First-principles data

When the 12 non-hydroxyl O atoms (those within 4 Å of the defect) at interstitial H (charge -1; as a hydroxyl; nearest metals Ga at 2.5 Å, In at 2.5 Å, Ga at 2.5 Å, Ga at 2.8 Å and In at 2.9 Å) in amorphous In-Ga-O with In:Ga = 1:5 is calculated with r2SCAN meta-GGA (remark: not checked against measurements; a learned potential made the glass; metals trap two of the electrons, and in HSE06 such forms are almost never as stable as charge +1; without the cell's charged background, about 0.2 eV higher per unit of positive charge), the mean initial-state O 1s binding-energy shift (relative to the same atoms without the defect) is -0.04 eV.
We ran scalar-relativistic PBE0 on an isolated pair of neutral Zr and Ru atoms (lowest electronic state found, head-on collision, by centre-of-mass energy) (remark: not checked against measurements) and found that its distance of closest approach (at 1 eV) is 1.590 Å, its distance of closest approach (at 3 eV) is 1.551 Å, its distance of closest approach (at 10 eV) is 1.459 Å, its distance of closest approach (at 30 eV) is 1.315 Å, its distance of closest approach (at 100 eV) is 1.107 Å and its distance of closest approach (at 300 eV) is 0.901 Å.
When one Ti atom on free-standing monolayer 1T-TiS2 with one S vacancy in the upper face is calculated with r²SCAN+rVV10 (remark: this method missed its lab check; a lower state that displaces an atom of the sheet isn't counted), the binding energy (at its deepest site, against the free atom, positive if bound) is 4.99 eV, the energy relative to bulk Ti (at its deepest site) is -0.12 eV and the energy relative to an adatom on the pristine sheet (at its deepest site) is 0.46 eV.
We ran HSE06 hybrid DFT on P(i) in beta-silicon carbide (remark: the guest may have taken a host atom's site) and found that its distance from the P atom to its nearest neighbour, C (charge +5) is 1.75 Å and its distance from the P atom to its nearest neighbour, C (charge +3) is 1.78 Å.
We ran PBEsol (partly with r²SCAN force constants) + T-matrix and Boltzmann transport on Zr on In's site in zinc-blende InP (F-43m) (charge +1, no free-carrier scattering, 1e20 defects/cm³) (remark: the same calculation in r2SCAN missed its lab check on dopants that give free carriers; the defect's scattering is probably a little low) and found that its lattice thermal conductivity at 300 K (free paths limited by boundaries to 20 nm) is 3.67 W/(m K), its lattice thermal conductivity at 300 K (free paths limited by boundaries to 100 nm) is 7.77 W/(m K) and its lattice thermal conductivity at 300 K (free paths limited by boundaries to 1000 nm) is 14.4 W/(m K).
We ran HSE06 on r²SCAN geometries on a Ga atom (bonded to 5 O; 2.90 Å from the defect) at an O vacancy (charge 0; the missing O was bonded to 3 In; nearest metals In at 1.7 Å, In at 2.1 Å, In at 2.4 Å, Ga at 2.9 Å and Ga at 3.5 Å) in amorphous InGaZnO4 cooled from the melt at 3 K/ps (remark: such values missed their lab check; a learned potential made the glass) and found that its quadrupole coupling C_Q of ⁷¹Ga is -14.2 MHz.
When a Hf atom (in C6H16HfN2; bonded to 2 N, and to 3 O of the surface) of the adsorbed product of the step O-H* + O-Hf(NEtMe)3* → (O)2Hf(NEtMe)2* + HNEtMe (earlier: Hf(NEtMe)4 binds at O-H and loses NEtMe as HNEtMe) on hydroxylated hexagonal La2O3(0001), with 10.0 OH per nm² (coverage 0.83 per nm²) is calculated with r²SCAN ΔSCF on r²SCAN+rVV10 geometries (remark: its lab check passed, but had no case like this; one of several forms of this termination; the surface is metastable, as it has a lower form; its calibration, in a metal, may not carry over; the product may have lower forms; a little less sure, as it converged slowly; less sure for a transition metal in a compound), the core-level Hf 4f7/2 binding energy (from the vacuum level of the adsorbate-free surface, calibrated to one measured line) is 18.49 eV.
We ran r2SCAN meta-GGA on a regular Al-O bond near the interface of Al2O3 on Al0.25Ga0.75N(0001) (1.6 Å into the amorphous Al2O3 from interface 1, the Ga face, (0001), of Al0.25Ga0.75N against Al2O3, total charge 0, reaction: among the atoms of Al-O + H2O, a step that breaks Ga-O, O-Al, O-Al, Al-O and O-H and forms Ga-O, Al-O, O-H, O-Al, Al-O, Al-O and Al-O) (remark: one path at one site in one model; a more direct path may be much lower; more than one step, with one saddle converged; not checked against measurements) and found that its forward barrier is 0.66 eV and its reverse barrier is 1.30 eV.
When Cu_6 on α-cristobalite SiO2(101) with 4.9 F/nm² (adsorption only, no surface reaction) is calculated with HSE06+D3(BJ)//r²SCAN+rVV10 (remark: the same calculation in r2SCAN+rVV10 missed its lab check), the energy of the heaped or upright form less the flat-lying form is 0.19 eV.
We ran r²SCAN+rVV10//rev-vdW-DF2 on the reaction MoCp2Cl2* + Al(CH3)2* → MoCp2Cl* + Al(CH3)2Cl* on Mo(110) (remark: the same calculation in rev-vdW-DF2 missed its lab check; only an estimate, as no saddle converged) and found that its activation barrier from the separately adsorbed reactants is 1.13 eV.
We ran optB86b-vdW on r²SCAN geometries on Au migration by the interstitial mechanism in TiAlN2 (I41/amd) (an ordered alloy) (remark: not checked against measurements) and found that its migration barrier (along [100]) is 1.73 eV, its migration barrier (in all three dimensions) is 2.02 eV and its solution energy at the highest saddle (against bulk Au) is 13.34 eV.
We ran r2SCAN meta-GGA on heavily gallium-doped 4H-SiC (P6_3mc) with 1.56% silicon-site substitution (7.6×10²⁰ cm⁻³) (neutral dopant in a periodic supercell, hexagonal site with 4 C neighbors, undoped r2SCAN lattice parameters, 3m site symmetry, without SOC) (remark: not checked against measurements; another form is close in energy, and other methods may prefer it) and found that its Fermi level below the valence band edge (undoped host with as many holes in jellium) is 0.134 eV.
When a free-standing 1.42 nm thick (111) film of Ag (Fm-3m) (6 atomic layers, 300 K, current along [1-21]) is calculated with PBEsol on rescaled r²SCAN geometries (remark: not checked against measurements), the ballistic conductance per width (Fermi level shifted by -0.2 eV) is 15.5 G₀/nm, the ballistic conductance per width (Fermi level shifted by -0.1 eV) is 15.4 G₀/nm, the ballistic conductance per width (Fermi level shifted by +0.1 eV) is 15.9 G₀/nm and the ballistic conductance per width (Fermi level shifted by +0.2 eV) is 16.2 G₀/nm.
When Ti_W in a-WN (averaged over sites) is calculated with RPBE on r²SCAN geometries (remark: not checked against measurements; a learned potential made the glass; some hops don't start from their lowest state; sites were chosen for an easy hop of the host's atom), the binding energy to a neighbouring W vacancy (positive if they attract) is -0.18 eV, the barrier to hop into a neighbouring W vacancy is 0.53 eV and the activation energy of the vacancy hop relative to W's own (barrier difference less binding) is -0.46 eV.
When aluminum-doped HfO2 in the polar Pca2_1 phase, Al on 6.25% of cation sites with compensating V_O on 1.56% of O sites ((111) film under +1% biaxial strain, one quasirandom Hf30Al2O63 supercell, lowest of the unconstrained polarization-reversal paths found, 32 f.u. reversed) is calculated with r²SCAN+rVV10, the volume per cation site (at the transition state) is 33.19 Å³ and the calculated band gap (at the transition state) is 4.5 eV.
We ran r²SCAN+rVV10 with HSE06 band edges on Ni(B) in h-boron nitride (remark: a charge may not be stable; this method missed its lab check) and found that its lowest stable charge is -2 e.
When a regular Si-N bond near the interface of Si3N4 on the polar faces of GaN (1.1 Å into the amorphous Si3N4 from interface 2, the N face, (000-1), of GaN against Si3N4, total charge 0, reaction: Si-N + H2O → Si-OH + H-N) is calculated with RPBE (remark: one path at one site in one model; the bonds that change differ from those named; an end point may not be fully relaxed; may include a change elsewhere in the stack; the path dips below its end; not checked against measurements), the energy of the final state relative to the neutral site alone and H2O in the gas is 1.03 eV.
We ran one-shot HSE06 on r²SCAN+rVV10 orbitals and geometries on an isolated slab with 3 metal-atom layers built from bulk ferroelectric Pca21 Hf0.5Zr0.5O2 in the (111) orientation ((1×2) slab polarized along c, alternating planes of hafnium and zirconium, 1 O²⁻ per 91 Å² cell taken from the negative face and placed on the positive face) (remark: not checked against measurements; the k-mesh can miss a band edge) and found that its ionisation energy (polarization's positive face) is 7.80 eV, its ionisation energy (polarization's negative face) is 7.65 eV, its electron affinity (polarization's positive face) is 2.33 eV, its electron affinity (polarization's negative face) is 2.17 eV and its calculated band gap (counting any surface states) is 5.5 eV.
When a near-interface Si dangling bond backed by three N, Si3N4 on the polar faces of Al0.25Ga0.75N (1.0 Å into the amorphous Si3N4 from interface 2, the N face, (000-1), of Al0.25Ga0.75N against Si3N4, total charge +1, reaction: Si-H + H on an anion → bare Si + H2) is calculated with HSE06 hybrid DFT (remark: one path at one site in one model; the bonds that change differ from those named; not checked against measurements), the energy of the initial state relative to the neutral dangling bond alone, H2 in the gas and a hole at the valence edge of Al0.25Ga0.75N is -4.55 eV and the energy of the transition state relative to the neutral dangling bond alone, H2 in the gas and a hole at the valence edge of Al0.25Ga0.75N is -2.69 eV.
When the reaction Si-H* + Zr(NMe2)4 → Si-Zr(NMe2)3* + HNMe2 (ligand exchange on a hydrogen-ended surface) on H-terminated Si0.5Ge0.5(100)-(2×1) with one H per dimer atom (surface cell area 1.22 nm²) is calculated with r²SCAN+rVV10 (remark: one random arrangement of the alloy), the H-N distance at the transition state (a bond that the reaction forms) is 1.35 Å, the Zr-Si distance at the transition state (a bond that the reaction forms) is 4.46 Å, the Si-H distance at the transition state (a bond that the reaction breaks) is 1.79 Å, the Zr-N distance at the transition state (a bond that the reaction breaks) is 2.18 Å and the lower bound on the transition state's imaginary frequency is 946 cm-1.
We ran transition-state theory on RPBE with PBEsol's prefactor on Ru on Cu(100)-supported pseudomorphic bilayer Ni (one adatom) (remark: not checked against measurements; the added element's arrangement is assumed) and found that its rate per path of hopping in the easiest direction (25 °C) is 0.046 s⁻¹, its rate per path of hopping in the easiest direction (100 °C) is 27 s⁻¹, its rate per path of hopping in the easiest direction (250 °C) is 40000 s⁻¹ and its rate per path of hopping in the easiest direction (400 °C) is 2.3e+06 s⁻¹.
When oxygen hopping between interstitial positions in tetragonal titanium trialuminide (I4/mmm, tetragonal) (along the fastest axis, almost isotropic, H2O and H2 partial pressures of 1 bar each, dilute-solution approximation, compound formation neglected) is calculated with r²SCAN+rVV10 + harmonic transition-state theory on rescaled r²SCAN geometries and vibrations (remark: not checked against measurements; beyond the dilute limit, so only a formal value), the log10 of the permeability in atoms/(m s) (100 °C) is 16.7, the log10 of the permeability in atoms/(m s) (400 °C) is 18.3 and the log10 of the permeability in atoms/(m s) (800 °C) is 19.4.
We ran LAK + Landauer transport on interstitial O at the Σ3 (112)[1-10] symmetric tilt grain boundary in fluorite CoSi2 (segregant areal density 0.96 nm^-2) (remark: the same calculation in r2SCAN missed its lab check on pure metals' clean boundaries; may not be converged) and found that its specific resistance added to the clean boundary's is 0.21 fΩ m², its specific resistance is 2.02 fΩ m², its mean electron reflection probability is 61.9 % and its Landauer conductance per area is 0.3069 ×10¹⁵ S/m².
When a surface Si atom (bonded to 3 Si, and to N of the adsorbate; 0.4 Å below the adsorbate-free surface's top heavy atom; one of 2 alike) beside intact adsorbed Zr(NMe2)4 on clean Si(100)-p(2×2) surface with asymmetric dimers (adsorbed at a surface density of 0.85 × 10¹⁴ per cm²) is calculated with PBEsol ΔSCF on r²SCAN+rVV10 geometries (remark: its lab check passed, but had no case like this), the core-level Si 2p3/2 binding energy (from the vacuum level of the adsorbate-free surface, calibrated to one measured line) is 104.77 eV and the core-level Si 2p3/2 binding-energy shift (relative to the substrate's own line) is 0.43 eV.
When F atom transfer from adsorbed SiF2CH3 to the Si-terminated (112) surface of tetragonal MoSi2, leaving SiFCH3* is calculated with rev-vdW-DF2 (remark: not checked against measurements), the reaction energy (each species adsorbed separately) is -0.11 eV.
We ran optB88-vdW//rev-vdW-DF2 on CH adsorbed on CN-precovered Ru(0001) with 3.9 CN per nm² (1.02 nm² surface supercell) (remark: the same calculation in rev-vdW-DF2 missed its lab check on clean surfaces) and found that its formation energy (against CH4(g) and H2(g)) is 0.76 eV and its change in adsorption energy from the clean surface (positive if weaker) is 0.28 eV.
When the reaction Si-O + NH3 → Si-NH2 + H-O of one molecule with one Si-O bond in organosilicate glass (SiCOH) with CH3/Si = 1/3 (Si30C10O55H30 model) (one typical bond, r = 1.62 Å, θ(Si–O–Si) = 137°, nearest neighbors of attacked Si: 4 O, of leaving O: 2 Si) is calculated with rev-vdW-DF2 on r²SCAN+rVV10 geometries (remark: the same calculation in r2SCAN+rVV10 missed its lab check on reaction energies; the glass is a bond-switching model), the reaction energy (from the free gas and the empty glass, negative if favourable) is 1.10 eV.
We ran RPBE//r²SCAN+rVV10 on the reaction SiHSiH3(g) + H* → SiH2(SiH3)* (insertion in a surface bond) at a surface Ge atom on (111) face of germanium capped with hydrogen atoms (surface cell area 1.25 nm²) (remark: not checked against measurements; a structure isn't fully relaxed) and found that its reaction energy (from the separated reactants to the product) is -2.43 eV.
When gaseous SeF4⁺ (doublet, cation of: selenium tetrafluoride) is calculated with ωB97X-D3(BJ), the shortest Se-F distance (center to ligand) is 1.642 Å, the longest Se-F distance (center to ligand) is 1.717 Å, the smallest F-Se-F angle is 96 degrees and the largest F-Se-F angle is 162 degrees.
We ran r2SCAN meta-GGA on an oxygen vacancy in a stack of (010)-oriented monoclinic HfO2 between two Pt(111) electrodes (2.1 Å from the outermost electrode layer at interface 2, site with 3 Hf + 1 Pt nearest neighbours, areal density 9.4×10¹³ cm⁻²) (remark: one site in one model; only its sign was checked against measurements) and found that its shift of the electron barrier (positive if the effective work function rises) is -0.33 eV.
We ran DFT-LDA on wurtzite AlN with B on 8.33% of the cation sites, with the dopants confined to every second basal plane (stress-free, Al44B4N48 cell) and found that its static permittivity perpendicular to c (at fixed strain) is 8.53 and its static permittivity along c (at fixed strain) is 9.74.
We ran HISS on O vacancy with added N near the amorphous Al2O3/amorphous InGaZnO4 interface (5.1 Å from interface 2 on the amorphous Al2O3 side) (remark: one site in one model; a metastable level in HSE06; includes a wider rearrangement of the stack; an unsure charge correction; the same calculation in HSE06 missed its lab check) and found that its transition level above valence band of amorphous InGaZnO4 (+4/+3) is 2.34 eV.